DFT results

## MgCd2S2Se in P1
HSE results
remark: without LO-TO splitting
top optical phonon: 296 cm-1

## tetragonal Pd3ScMg2 in #123
rev-vdW-DF2 results
volume: 17 Å³/atom

## tetragonal RuTa3 in #123
OFR2 results
density of states within about 0.2 eV of the Fermi level: 0.420 states/eV per atom
mean Fermi velocity: 5.682 10⁵ m/s

## trigonal Ga3InTe2S2 in #156, [1-100], [11-20] shear strain component = +2.25%
HSE06+D3(BJ) results
calculated band gap: 0.6 eV

## trigonal ZnNiBaCl6 in #149
GGA-PBEsol results
mean electron mass: 3.61 m_e

## InGa3P2As2 in R3m
mBEEF results
calculated smallest direct gap: 0.668 eV

## Au3Cu in P4/mmm
HSE results
calculated band gap: 0.0 eV
measured: Au3Cu (ordered L1_2, Pm-3m): band gap 0 eV (metallic, no gap)

## Mn2OSe in I-42d
r²SCAN results
remark: not the ground state; without LO-TO splitting
top optical phonon: 437 cm-1

## ThNF in R-3m
optPBE-vdW results
remark: without LO-TO splitting
top optical phonon: 544 cm-1

## monoclinic Sn2ZrTe6 in #12
r2SCAN+D3(BJ) results
remark: doubtful: it relaxed to a cell whose proportions differ from the given one's by over 8%
bulk modulus: 26 GPa

## trigonal WGaBiO6 in #149
r²SCAN results
mean electronic relative permittivity: 5.838
long-wavelength refractive index (mean over directions): 2.416
birefringence (extraordinary less ordinary index): 0.034

## Ba2SrSi6 in R-3
rSCAN results
density of states within about 0.4 eV of the Fermi level: 0.250 states/eV per atom

## zinc-blende MgSe in #216
GGA-PBEsol results
mean lattice thermal conductivity at 300 K: 18.40 W/(m K)
mean lattice thermal conductivity at 300 K with a single isotope of each element: 19.69 W/(m K)

## orthorhombic RuW in #65
r²SCAN results
density of states within about 0.2 eV of the Fermi level: 0.439 states/eV per atom
mean Fermi velocity: 4.924 10⁵ m/s
Drude plasma energy (mean over directions): 4.742 eV
resistivity times mean free path, ρλ (mean over directions): 12.72 10⁻¹⁶ Ω m²

## tetragonal Ti2Ba3S7 in #139
HISS results
remark: doubtful
calculated smallest direct gap: 1.156 eV

## tetragonal KRb2CsH4 in #123, -1.5% (001) biaxial strain
revTPSS results
calculated band gap: 2.7 eV

## corundum-type In2S3
r2SCAN+rVV10 results
energy of formation: -0.8 eV/atom
measured: In2S3 (I41/amd): formation enthalpy -355.6 kJ/mol (298 K)

## TiMo3Se2Te6 in P3m1, +2% uniaxial strain along [1-100]
DFT-LDA results
density of states within about 0.4 eV of the Fermi level: 0.304 states/eV per atom

## rhombohedral MgGeSe3 in #148
HSE results
energy of formation: -0.6 eV/atom

## rhombohedral CuKCl2 in #166
r²SCAN results
lattice constant a: 4.774 Å
lattice constant c: 21.49 Å
density: 2.038 g/cm³
mean distance to the nearest neighbour: 2.352 Å
shortest distance from Cu to its first shell of neighbours: 2.092 Å
longest distance from Cu to its first shell of neighbours: 2.092 Å

## tetragonal Zn2PtCa in #123
MACE-MPA-0 (machine-learned potential) results
energy of formation: -0.4 eV/atom

## chalcopyrite ZnSiP2 in I-42d
TASK results
calculated band gap: 2.0 eV
measured: band gap 2.07 eV (chalcopyrite, 298 K, pseudodirect, possibly indirect)

## tetragonal SnAg2Mg in #123
HISS results
lowest optical phonon at the zone centre (negative if imaginary): 75.06 cm⁻¹

## orthorhombic AlB2PAs2 in #44, +1% uniaxial deformation along [010]
GGA-PBEsol results
volume: 16 Å³/atom

## tetragonal Al2ZnCu4Zr in #123
GGA-PBEsol results
volume: 14 Å³/atom

## hexagonal Pd3Zn2Sr in #191
optB88-vdW results
volume: 19 Å³/atom

## Mg3Hg2Te5 in R3m, at 4 GPa
PET-MAD-S 1.6 (machine-learned potential) results
volume: 32 Å³/atom

## cubic PbOs2Ti in #225
r²SCAN results
energy of formation: 0.1 eV/atom

## hexagonal Zr4SiC2S in #187
GGA-PBEsol results
lowest optical phonon at the zone centre (negative if imaginary): 95.86 cm⁻¹

## Y4Se5S in P-1
HSE results
remark: doubtful: it includes the strain energy of another functional's geometry
energy of formation: -2.2 eV/atom

## trigonal In4P2AsSb in #156
r²SCAN results
lattice constant a: 4.314 Å
lattice constant c: 14.23 Å
density: 5.195 g/cm³
mean distance to the nearest neighbour: 2.615 Å
shortest distance from Sb to its first shell of neighbours: 2.744 Å
longest distance from Sb to its first shell of neighbours: 2.833 Å

## Cs2MoF5 in P4/mmm
PBEsol+DMFT results
remark: not the ground state
largest lasting moment of a d shell in the paramagnet: 2.854 μB
largest instantaneous moment of a d shell: 2.949 μB